Computed values

When Ac4 Ge1 Te3 (Cmmm) is calculated with r2SCAN+rVV10, the heat of formation is -1.7 eV per atom.
We ran r2SCAN on Ca4 S3 Te1 (Pm3̄m) and found that its heat of formation is -2.2 eV per atom.
When thallium indium oxide (Tl₃InO₆) (R3̄) is calculated with r2SCAN+rVV10, the heat of formation is -1.1 eV per atom.
When manganese cobalt boride (Mn₂CoB₂) (P4/mbm) is calculated with r2SCAN, the heat of formation is -0.4 eV per atom.